First-principles data

compound; case; method; remark; result
the aqueous cleavage of the Si-Si bond of SiF3-SiH2PH2 (a cluster model of phosphorus-doped silicon) by OH⁻; 3 further explicit waters, etchant at 1 mol/L, an alternative to the lowest path found, associative path; PBE0-D3(BJ)/SMD//B3LYP-D4; "this method missed its lab check; rough, as a constrained structure stands in for a saddle"; effective activation Gibbs energy at 25 °C (maximum rise above the lowest preceding minimum, reactants included) 67.3 kJ/mol
HF-induced Si–H bond breaking in the silicon model cluster Si(SiH₃)₃–H in water; 1 M etchant, 4 more waters treated explicitly, associative channel; r2SCAN-D4/SMD//B3LYP-D4; this method missed its lab check; "effective activation Gibbs energy at 25 °C (maximum rise above the lowest preceding minimum, reactants included) 85.7 kJ/mol; log10 of the pseudo-first-order Eyring rate constant per bond in s⁻¹ at 25 °C and 1 mol/L etchant -2.2"
wet-etch step in which aqueous OH⁻ breaks the Si-O bond of the SiO₂ cluster model Si(OH)₃-OSi(OH)₂F; 3 additional explicit H₂O, etchant at 1 mol L⁻¹, alternative pathway (associative) rather than the lowest found; ωB97M-V/C-PCM//B3LYP-D4; this method missed its lab check; effective activation Gibbs energy at 25 °C (maximum rise above the lowest preceding minimum, reactants included) 74.1 kJ/mol
Si-H bond oxidation by H₂SO₅ in water, with the Si(OSiH₃)(SiH₃)₂-H cluster representing silicon's native oxide; 1 mol dm⁻³ preassociated etchant, 3 further water molecules treated explicitly, oxidation in one elementary step; LC-ωPBE-D3(BJ)/SMD//B3LYP-D4; this method missed its lab check; "effective activation Gibbs energy at 25 °C (maximum rise above the lowest preceding minimum, reactants included) 145.7 kJ/mol; log10 of the pseudo-first-order Eyring rate constant per bond in s⁻¹ at 25 °C and 1 mol/L preassociated etchant -12.7"
Ge–N bond cleavage in GeF₃-NHGe(OH)₃ (a cluster model of the oxidized germanium nitride surface) by F⁻ in aqueous solution; 1 M etchant, 3 more waters treated explicitly, associative channel; r2SCAN-D4/SMD//B3LYP-D4; this method missed its lab check; "effective activation Gibbs energy at 25 °C (maximum rise above the lowest preceding minimum, reactants included) 49.8 kJ/mol; log10 of the pseudo-first-order Eyring rate constant per bond in s⁻¹ at 25 °C and 1 mol/L etchant 4.1"
aqueous reaction of water with the SnO₂ model cluster Sn(OH)₃-OSn(OH)₃ that breaks the Sn–O bond; model with 3 extra explicit waters, bond hydrolysis in pure water; PBE0-D3(BJ)/SMD//B3LYP-D4; "this method missed its lab check; the metal has fewer neighbors than in many solids, so may react far more easily than its film; the metal may hold too few waters; ωB97M-V's barriers on metals are below measured ones; forms with a further bridge, which can be much lower, were left out"; "effective activation Gibbs energy at 25 °C (maximum rise above the lowest preceding minimum, reactants included) 44.1 kJ/mol; log10 of the Eyring rate constant per bond (s⁻¹) in pure water at 25 °C 5.1"
the aqueous cleavage of the Si-O bond of Si(OH)2F-OSiH3 (a cluster model of SiO2) by HF2⁻; 1 further explicit water, etchant at 1 mol/L, associative path; ωB97M-V/C-PCM//B3LYP-D4; "this method missed its lab check; with so few waters the barrier may be far off"; "effective activation Gibbs energy at 25 °C (maximum rise above the lowest preceding minimum, reactants included) 35.0 kJ/mol; log10 of the pseudo-first-order Eyring rate constant per bond in s⁻¹ at 25 °C and 1 mol/L etchant 6.7"
Si–Cl bond-breaking reaction in water between HF and the Si(SiH₃)₃–Cl cluster model of halogen-etched Si; adduct-free direct alternative to the lowest reaction path identified, at 1 M etchant with 4 more explicit waters; ωB97M-V/SMD//B3LYP-D4; this method missed its lab check; effective activation Gibbs energy at 25 °C (maximum rise above the lowest preceding minimum, reactants included) 36.6 kJ/mol
hydrolysis of the Si–C bond of Si(OH)₃-CH₃ (a low-k organosilicate cluster model) in aqueous solution; 6 explicit H2O added, in neat water, dissociative; LC-ωPBE-D3(BJ)/SMD//B3LYP-D4; this method missed its lab check; "effective activation Gibbs energy at 25 °C (maximum rise above the lowest preceding minimum, reactants included) 195.3 kJ/mol; log10 of the Eyring rate constant per bond (s⁻¹) in pure water at 25 °C -21.4"
aqueous oxidation of the Si-Si bond of SiF3-SiH2BH3⁻ (a cluster model of boron-doped silicon) by peracetic acid; stepwise oxidative pathway, 1 M etchant, 3 added explicit waters; ωB97M-V/C-PCM//B3LYP-D4; this method missed its lab check; "effective activation Gibbs energy at 25 °C (maximum rise above the lowest preceding minimum, reactants included) 81.4 kJ/mol; log10 of the pseudo-first-order Eyring rate constant per bond in s⁻¹ at 25 °C and 1 mol/L etchant -1.5"
wet-etch step in which aqueous OH⁻ breaks the In-N bond of the InN cluster model In(OH)₂(H₂O)-NHIn(OH)₂(H₂O); explicit solvation by 3 extra waters, 1 molar etchant, hydrolytic mechanism; LC-ωPBE-D3(BJ)/SMD//B3LYP-D4; "this method missed its lab check; the metal has fewer neighbors than in many solids, so may react far more easily than its film; the metal may hold too few waters; ωB97M-V's barriers on metals are below measured ones; forms with a further bridge, which can be much lower, were left out"; "effective activation Gibbs energy at 25 °C (maximum rise above the lowest preceding minimum, reactants included) 65.2 kJ/mol; log10 of the pseudo-first-order Eyring rate constant per bond in s⁻¹ at 25 °C and 1 mol/L etchant 1.4"
HF attack on a Ga(OH)₂(H₂O)-AsH₂ cluster representing GaAs with Ga–As bond rupture in aqueous medium; no extra explicit H2O, [etchant] = 1 M, pathway where the new group coordinates to the metal first; r2SCAN-D4/SMD//B3LYP-D4; "this method missed its lab check; the metal has fewer neighbors than in many solids, so may react far more easily than its film; the metal may hold too few waters; ωB97M-V's barriers on metals are below measured ones"; "effective activation Gibbs energy at 25 °C (maximum rise above the lowest preceding minimum, reactants included) 74.0 kJ/mol; log10 of the pseudo-first-order Eyring rate constant per bond in s⁻¹ at 25 °C and 1 mol/L etchant -0.2"
aqueous oxidation of the Si-As bond of SiF3-AsH2 (a cluster model of arsenic-doped silicon) by HO2⁻; extra explicit H2O: 3, etchant: 1 mol/L, path: alternative to lowest found, mechanism: multistep oxidation; PBE0-D3(BJ)/SMD//B3LYP-D4; "this method missed its lab check; rough, as a constrained structure stands in for a saddle"; effective activation Gibbs energy at 25 °C (maximum rise above the lowest preceding minimum, reactants included) 61.5 kJ/mol
wet-etch step in which aqueous F⁻ together with NH₄⁺ breaks the Si-Ge bond of Si(OH)₃-GeH₃ (cluster model for SiGe); associative mechanism, 3 additional explicit waters, preformed etchant complex at 1 mol/L; ωB97M-V/SMD//B3LYP-D4; "this method missed its lab check; ωB97M-V's barriers for Ge and SiGe are far above those from measured etch rates"; "effective activation Gibbs energy at 25 °C (maximum rise above the lowest preceding minimum, reactants included) 32.1 kJ/mol; log10 of the pseudo-first-order Eyring rate constant per bond in s⁻¹ at 25 °C and 1 mol/L preassociated etchant 7.2"
the aqueous cleavage of the Si-N bond of SiF3-N(CH3)2 (a cluster model of SiCN) by HF; 3 further explicit waters, etchant at 1 mol/L, an alternative to the lowest path found, associative path; r2SCAN-D4/SMD//B3LYP-D4; "this method missed its lab check; rough, as a constrained structure stands in for a saddle; ωB97M-V's Si-N barriers are far below those from measured etch rates"; effective activation Gibbs energy at 25 °C (maximum rise above the lowest preceding minimum, reactants included) 56.1 kJ/mol
wet-etch step in which aqueous OH⁻ breaks the Y-O bond of the Y₂O₃ cluster model YCl₂(H₂O)-OY(OH)₂(H₂O); explicit solvation by 3 extra waters, 1 molar etchant, hydrolytic mechanism; ωB97M-V/C-PCM//B3LYP-D4; "this method missed its lab check; the metal has fewer neighbors than in many solids, so may react far more easily than its film; the metal may hold too few waters; ωB97M-V's barriers on metals are below measured ones; forms with a further bridge, which can be much lower, were left out"; "effective activation Gibbs energy at 25 °C (maximum rise above the lowest preceding minimum, reactants included) 51.2 kJ/mol; log10 of the pseudo-first-order Eyring rate constant per bond in s⁻¹ at 25 °C and 1 mol/L etchant 3.8"
aqueous Si(OH)F₂-OSiH₃ + H₃PO₄ + H₃O⁺ reaction (Si–O cleavage, SiO₂ cluster model); associative mechanism, 3 additional explicit waters, preformed etchant complex at 1 mol/L; r2SCAN-D4/SMD//B3LYP-D4; this method missed its lab check; "effective activation Gibbs energy at 25 °C (maximum rise above the lowest preceding minimum, reactants included) 63.3 kJ/mol; log10 of the pseudo-first-order Eyring rate constant per bond in s⁻¹ at 25 °C and 1 mol/L preassociated etchant 1.7"
OH⁻-induced Ge–Ge cleavage of Ge(GeH₃)(OH)₂-GeH₃ in water (cluster model for Ge); 1 M etchant, 4 more waters treated explicitly, associative channel; r2SCAN-D4/SMD//B3LYP-D4; "this method missed its lab check; ωB97M-V's barriers for Ge and SiGe are far above those from measured etch rates"; "effective activation Gibbs energy at 25 °C (maximum rise above the lowest preceding minimum, reactants included) 57.0 kJ/mol; log10 of the pseudo-first-order Eyring rate constant per bond in s⁻¹ at 25 °C and 1 mol/L etchant 2.8"
wet-etch step in which aqueous OH⁻ breaks the Ge-O bond of the GeO₂ cluster model Ge(OH)₃-OGe(OH)₃; 1 extra explicit H2O, 1 M etchant, associative mechanism; PBE0-D3(BJ)/SMD//B3LYP-D4; "this method missed its lab check; with so few waters the barrier may be far off"; "effective activation Gibbs energy at 25 °C (maximum rise above the lowest preceding minimum, reactants included) 33.0 kJ/mol; log10 of the pseudo-first-order Eyring rate constant per bond in s⁻¹ at 25 °C and 1 mol/L etchant 7.0"
aqueous Si–O hydrolysis (cluster: SiF₃-OSi(OSiH₃)₃, model for: SiO₂, reagent: H2O, assisting species: H₃PO₄); 3 additional explicit H₂O, etchant at 1 mol L⁻¹, alternative pathway (associative) rather than the lowest found; r2SCAN-D4/SMD//B3LYP-D4; "this method missed its lab check; rough, as a constrained structure stands in for a saddle"; effective activation Gibbs energy at 25 °C (maximum rise above the lowest preceding minimum, reactants included) 43.8 kJ/mol
aqueous-phase hydrolysis of the Ti-O linkage by H₃O⁺ in the Ti(OH)₃-OTi(OH)₃ cluster representing TiO₂; explicit solvation by 6 extra waters, 1 molar etchant, hydrolytic mechanism; PBE0-D3(BJ)/SMD//B3LYP-D4; "this method missed its lab check; the metal has fewer neighbors than in many solids, so may react far more easily than its film; the metal may hold too few waters; ωB97M-V's barriers on metals are below measured ones; forms with a further bridge, which can be much lower, were left out"; "effective activation Gibbs energy at 25 °C (maximum rise above the lowest preceding minimum, reactants included) 50.4 kJ/mol; log10 of the pseudo-first-order Eyring rate constant per bond in s⁻¹ at 25 °C and 1 mol/L etchant 4.0"
H₃O⁺-mediated Si–C bond hydrolysis in Si(CH₃)(OH)₂–CH₃ (low-k SiCOH cluster model) in aqueous solution; adduct-free direct alternative to the lowest reaction path identified, at 1 M etchant with 3 more explicit waters; DLPNO-CCSD(T)/CBS//B3LYP-D4 plus ωB97M-V/SMD solvation; "this method missed its lab check; probably too high, as the hydronium must stay beside the bond"; effective activation Gibbs energy at 25 °C (maximum rise above the lowest preceding minimum, reactants included) 184.0 kJ/mol
HF attack on a Si(GeH₃)(OH)₂-GeH₃ cluster representing SiGe with Si–Ge bond rupture in aqueous medium; 1 extra explicit H2O, 1 M etchant, associative mechanism; LC-ωPBE-D3(BJ)/SMD//B3LYP-D4; "this method missed its lab check; ωB97M-V's barriers for Ge and SiGe are far above those from measured etch rates"; "effective activation Gibbs energy at 25 °C (maximum rise above the lowest preceding minimum, reactants included) 93.8 kJ/mol; log10 of the pseudo-first-order Eyring rate constant per bond in s⁻¹ at 25 °C and 1 mol/L etchant -3.6"
the aqueous cleavage of the Si-B bond of Si(OH)3-BH3⁻ (a cluster model of boron-doped silicon) by F⁻; 3 further explicit waters, etchant at 1 mol/L, dissociative path; DLPNO-CCSD(T)/CBS//B3LYP-D4 plus ωB97M-V/SMD solvation; "this method missed its lab check; continuum solvation is poor at so high a charge"; "effective activation Gibbs energy at 25 °C (maximum rise above the lowest preceding minimum, reactants included) 157.3 kJ/mol; log10 of the pseudo-first-order Eyring rate constant per bond in s⁻¹ at 25 °C and 1 mol/L etchant -14.8"
the aqueous oxidation of the Si-Si bond of SiHF2-SiH3 (a cluster model of silicon) by H2O2 with HCl; 3 further explicit waters, etchant at 1 mol/L, its parts already together, an alternative to the lowest path found, one-step oxidation; ωB97M-V/C-PCM//B3LYP-D4; this method missed its lab check; effective activation Gibbs energy at 25 °C (maximum rise above the lowest preceding minimum, reactants included) 90.8 kJ/mol
Si–O scission in Si(OH)₃-OH(aq) by F⁻(aq); 4 additional explicit H₂O, etchant at 1 mol L⁻¹, alternative pathway (associative) rather than the lowest found; ωB97M-V/SMD//B3LYP-D4; this method missed its lab check; effective activation Gibbs energy at 25 °C (maximum rise above the lowest preceding minimum, reactants included) 73.9 kJ/mol
HF attack on a SiF₃-OSi(OH)₃ cluster representing SiO₂ with Si–O bond rupture in aqueous medium; 1 extra explicit H2O, 1 M etchant, associative mechanism; ωB97M-V/C-PCM//B3LYP-D4; "this method missed its lab check; rough, as its top isn't a saddle"; "effective activation Gibbs energy at 25 °C (maximum rise above the lowest preceding minimum, reactants included) 42.4 kJ/mol; log10 of the pseudo-first-order Eyring rate constant per bond in s⁻¹ at 25 °C and 1 mol/L etchant 5.4"
the aqueous cleavage of the Sn-N bond of Sn(OH)3-NHSn(OH)3 (a cluster model of the oxidised surface of a nitride of Sn) by H2O2 (keeping its O-O bond); 3 further explicit waters, etchant at 1 mol/L, a path on which the metal first binds the new group; LC-ωPBE-D3(BJ)/SMD//B3LYP-D4; "this method missed its lab check; the metal has fewer neighbors than in many solids, so may react far more easily than its film; the metal may hold too few waters; ωB97M-V's barriers on metals are below measured ones; forms with a further bridge, which can be much lower, were left out"; "effective activation Gibbs energy at 25 °C (maximum rise above the lowest preceding minimum, reactants included) 63.6 kJ/mol; log10 of the pseudo-first-order Eyring rate constant per bond in s⁻¹ at 25 °C and 1 mol/L etchant 1.7"
wet-etch step in which aqueous F⁻ breaks the Si-O bond of the SiGe cluster model SiH(GeH₃)₂-OH; 3 additional explicit H₂O, etchant at 1 mol L⁻¹, alternative pathway (associative) rather than the lowest found; LC-ωPBE-D3(BJ)/SMD//B3LYP-D4; "this method missed its lab check; rough, as a constrained structure stands in for a saddle"; effective activation Gibbs energy at 25 °C (maximum rise above the lowest preceding minimum, reactants included) 97.7 kJ/mol
the aqueous cleavage of the Si-O bond of Si(OH)F2-OSiH3 (a cluster model of SiO2) by water; 6 further explicit waters, in pure water, an alternative to the lowest path found, associative path; r2SCAN-D4/SMD//B3LYP-D4; this method missed its lab check; effective activation Gibbs energy at 25 °C (maximum rise above the lowest preceding minimum, reactants included) 30.0 kJ/mol
cleavage of the Si-N bond of Si(OH)₃-N(SiH₃)₂, a silicon nitride model cluster, by H₂O with acetic acid assistance in water; 1 M etchant, 3 more waters treated explicitly, associative channel; ωB97M-V/SMD//B3LYP-D4; "this method missed its lab check; ωB97M-V's Si-N barriers are far below those from measured etch rates"; "effective activation Gibbs energy at 25 °C (maximum rise above the lowest preceding minimum, reactants included) 76.9 kJ/mol; log10 of the pseudo-first-order Eyring rate constant per bond in s⁻¹ at 25 °C and 1 mol/L etchant -0.7; base-10 logarithm of the second-order rate constant per bond in L/(mol·s) from the Eyring equation at 25 °C and infinite dilution -0.7"
HCl-mediated Sn–O bond scission in aqueous Sn(CH₃)(OH)₂-OSn(OH)₂CH₃ (a molecular model of a tin-oxo photoresist); explicit solvation by 3 extra waters, 1 molar etchant in preassociated form, bond from metal to entering group formed first; ωB97M-V/SMD//B3LYP-D4; "this method missed its lab check; the vibrations don't confirm a saddle; the metal has fewer neighbors than in many solids, so may react far more easily than its film; the metal may hold too few waters; ωB97M-V's barriers on metals are below measured ones; forms with a further bridge, which can be much lower, were left out"; "effective activation Gibbs energy at 25 °C (maximum rise above the lowest preceding minimum, reactants included) 17.9 kJ/mol; log10 of the pseudo-first-order Eyring rate constant per bond in s⁻¹ at 25 °C and 1 mol/L preassociated etchant 9.7"